Simulation summary

Compound & Case & Functional & Remark & Shift in adsorption energy vs. the clean surface (positive if weaker) [eV] \\
\hline
RuCl₄ on Cl-precovered Ru(0001) (5.9 Cl/nm²) & surface cell area 1.02 nm² & RPBE//rev-vdW-DF2 & the same calculation in rev-vdW-DF2 missed its lab check on clean surfaces; an adsorbed state may be short-lived; it may split as it lands & 3.51 \\
Al(CH3)3 adsorbed on Rh(111) precovered with 11.9 Al per nm² & 1.01 nm² cell & r2SCAN+rVV10//rev-vdW-DF2 & the same calculation in rev-vdW-DF2 missed its lab check on clean surfaces; an adsorbed state may be short-lived; the search may have missed a lower arrangement of the layer; the slab's lower magnetic state isn't used; it binds differently on the clean surface & 2.01 \\